Simulation summary

| compound | symmetry | system | functional | result |
|---|---|---|---|---|
| Tl₅In₃Zr₂Te₈ | P1, triclinic | - | MACE-MPA-0 (machine-learned potential) | compression modulus 12 GPa |
| diniobium carbide | P3̄m1, trigonal | (101̄0) face, 13.5-Å-thick slab | DFT-LDA | work function Φ 3.56 eV |
| magnesium orthovanadate | Cmce, orthorhombic | substitutional ruthenium impurity at the vanadium site, 1 of 4 replaced | HSE | unit-cell edge length a 6.048 Å; b-axis length 11.48 Å; c 8.344 Å; average bond length at the dopant site (4 nearest neighbors) 1.816 Å; change in cell volume per atom 1.334 % |
| AuAsO₄ | C2/c, monoclinic | - | r²SCAN+D3(BJ) | volume 14.7 A^3/atom |
| Co2Ag3Cu | P3m1 | (11-20) surface, 8.1 Å film | GGA-PBEsol | E_surf 1.21 J m-2 |
| Ga₃PtAg₁₂ | Im3̄m, cubic | - | PET-MAD-S 1.6 (machine-learned potential) | volume 16.9 A^3/atom |
| MgCuVO₄ | Cmcm, orthorhombic | substitutional sulfur impurity at the oxygen site (4-fold site), 1 of 16 replaced | r²SCAN | substitution energy E_sub 3.06 eV |
| Ni₃AuInBi | P3m1, trigonal | substitutional mercury impurity at the indium site, 1 of 6 replaced | r²SCAN | substitution energy E_sub 0.68 eV |